According to r2SCAN, Sc2AuIn (space group Fm-3m) has an absorption of a small sphere in water (400 to 700 nm) of 17 μm²/μm³ and an absorption of a small sphere in water (700 to 1350 nm) of 9.0 μm²/μm³.
At the r2SCAN level, Sc3RuIn3Si2 (space group P-62m) shows an absorption of a small sphere in water (400 to 700 nm) of 9.5 μm²/μm³ and an absorption of a small sphere in water (700 to 1350 nm) of 4.3 μm²/μm³.
According to r2SCAN, Eu2Ge (space group Pnma) has an absorption of a small sphere in water (400 to 700 nm) of 14 μm²/μm³ and an absorption of a small sphere in water (700 to 1350 nm) of 5.2 μm²/μm³.
At the r2SCAN level, Co7NiSi16 (space group Fm-3m) shows an absorption of a small sphere in water (400 to 700 nm) of 13 μm²/μm³ and an absorption of a small sphere in water (700 to 1350 nm) of 14 μm²/μm³.
At the r2SCAN level, Hf2ZrNi4Ge4 (space group Immm) shows an absorption of a small sphere in water (400 to 700 nm) of 13 μm²/μm³ and an absorption of a small sphere in water (700 to 1350 nm) of 4.6 μm²/μm³.
At the r2SCAN+rVV10 level, BaSrPt (space group P3m1) shows an absorption of a small sphere in water (400 to 700 nm) of 31 μm²/μm³ and an absorption of a small sphere in water (700 to 1350 nm) of 10 μm²/μm³.
According to r2SCAN+rVV10, InTaS2 (space group P6_3/mmc) has an absorption of a small sphere in water (400 to 700 nm) of 14 μm²/μm³ and an absorption of a small sphere in water (700 to 1350 nm) of 7.7 μm²/μm³.
At the r2SCAN level, VWNiIr (space group Pmmm) shows an absorption of a small sphere in water (400 to 700 nm) of 8.4 μm²/μm³ and an absorption of a small sphere in water (700 to 1350 nm) of 3.4 μm²/μm³.
According to r2SCAN, La2CuZnAl6 (space group P4mm) has an absorption of a small sphere in water (400 to 700 nm) of 12 μm²/μm³ and an absorption of a small sphere in water (700 to 1350 nm) of 4.4 μm²/μm³.
According to r2SCAN, LaAg3Ga2 (space group Cmmm) has an absorption of a small sphere in water (400 to 700 nm) of 20 μm²/μm³ and an absorption of a small sphere in water (700 to 1350 nm) of 5.8 μm²/μm³.
According to r2SCAN, Er3Cu4Sn4 (space group Immm) has an absorption of a small sphere in water (400 to 700 nm) of 12 μm²/μm³ and an absorption of a small sphere in water (700 to 1350 nm) of 4.9 μm²/μm³.
According to r2SCAN, PdPt5Sn2 (space group Pbam) has an absorption of a small sphere in water (400 to 700 nm) of 10 μm²/μm³ and an absorption of a small sphere in water (700 to 1350 nm) of 2.0 μm²/μm³.
According to r2SCAN, Ta8Nb2Au (space group C2/m) has an absorption of a small sphere in water (400 to 700 nm) of 15 μm²/μm³ and an absorption of a small sphere in water (700 to 1350 nm) of 3.7 μm²/μm³.
According to r2SCAN, Ag3GaAl2 (space group Pmmn) has an absorption of a small sphere in water (400 to 700 nm) of 8.2 μm²/μm³ and an absorption of a small sphere in water (700 to 1350 nm) of 3.1 μm²/μm³.
According to r2SCAN, Zr2Pd2Ag2InAl (space group P-4m2) has an absorption of a small sphere in water (400 to 700 nm) of 15 μm²/μm³ and an absorption of a small sphere in water (700 to 1350 nm) of 6.1 μm²/μm³.
At the r2SCAN level, Y2PtAu (space group Pmc2_1) shows an absorption of a small sphere in water (400 to 700 nm) of 21 μm²/μm³ and an absorption of a small sphere in water (700 to 1350 nm) of 6.8 μm²/μm³.
At the r2SCAN+rVV10 level, In3Te2Se2 (space group C2/m) shows an absorption of a small sphere in water (400 to 700 nm) of 8.8 μm²/μm³ and an absorption of a small sphere in water (700 to 1350 nm) of 8.0 μm²/μm³.
According to r2SCAN, Sr2Pd3AlSn4 (space group P-4m2) has an absorption of a small sphere in water (400 to 700 nm) of 24 μm²/μm³ and an absorption of a small sphere in water (700 to 1350 nm) of 7.1 μm²/μm³.
At the r2SCAN level, Ca2NiRhGe2 (space group P-4m2) shows an absorption of a small sphere in water (400 to 700 nm) of 20 μm²/μm³ and an absorption of a small sphere in water (700 to 1350 nm) of 8.7 μm²/μm³.
According to r2SCAN, nickel (space group P6_3/mmc) has an absorption of a small sphere in water (400 to 700 nm) of 12 μm²/μm³ and an absorption of a small sphere in water (700 to 1350 nm) of 3.3 μm²/μm³.
At the r2SCAN level, Zr5PdIn4 (space group P4/mmm) shows an absorption of a small sphere in water (400 to 700 nm) of 15 μm²/μm³ and an absorption of a small sphere in water (700 to 1350 nm) of 6.8 μm²/μm³.
At the r2SCAN level, BaGeF (space group R-3m) shows an absorption of a small sphere in water (400 to 700 nm) of 8.7 μm²/μm³ and an absorption of a small sphere in water (700 to 1350 nm) of 2.1 μm²/μm³.
At the r2SCAN level, Pt2GaGe (space group P21/m) shows an absorption of a small sphere in water (400 to 700 nm) of 11 μm²/μm³ and an absorption of a small sphere in water (700 to 1350 nm) of 4.3 μm²/μm³.
At the r2SCAN level, Zr2Mo3Si4 (space group P2_1/c) shows an absorption of a small sphere in water (400 to 700 nm) of 15 μm²/μm³ and an absorption of a small sphere in water (700 to 1350 nm) of 5.0 μm²/μm³.
At the r2SCAN level, TiW2Si6 (space group C222) shows an absorption of a small sphere in water (400 to 700 nm) of 7.1 μm²/μm³ and an absorption of a small sphere in water (700 to 1350 nm) of 2.7 μm²/μm³.
At the r2SCAN level, CaRu2Zn2C (space group P4/mmm) shows an absorption of a small sphere in water (400 to 700 nm) of 15 μm²/μm³ and an absorption of a small sphere in water (700 to 1350 nm) of 9.4 μm²/μm³.
According to r2SCAN, MgNi2Ga2 (space group P-3m1) has an absorption of a small sphere in water (400 to 700 nm) of 18 μm²/μm³ and an absorption of a small sphere in water (700 to 1350 nm) of 7.8 μm²/μm³.
According to r2SCAN, AgPd6Se8 (space group R-3) has an absorption of a small sphere in water (400 to 700 nm) of 22 μm²/μm³ and an absorption of a small sphere in water (700 to 1350 nm) of 5.6 μm²/μm³.
At the r2SCAN level, Hf2AuZn2 (space group P4/mbm) shows an absorption of a small sphere in water (400 to 700 nm) of 15 μm²/μm³ and an absorption of a small sphere in water (700 to 1350 nm) of 6.0 μm²/μm³.
At the r2SCAN level, SrY2Al9 (space group R-3m) shows an absorption of a small sphere in water (400 to 700 nm) of 11 μm²/μm³ and an absorption of a small sphere in water (700 to 1350 nm) of 3.3 μm²/μm³.
According to r2SCAN, Heusler Fe2VSn has an absorption of a small sphere in water (400 to 700 nm) of 13 μm²/μm³ and an absorption of a small sphere in water (700 to 1350 nm) of 4.6 μm²/μm³.
According to r2SCAN, AgMnCr4S8 (space group F-43m) has an absorption of a small sphere in water (400 to 700 nm) of 8.8 μm²/μm³ and an absorption of a small sphere in water (700 to 1350 nm) of 2.6 μm²/μm³.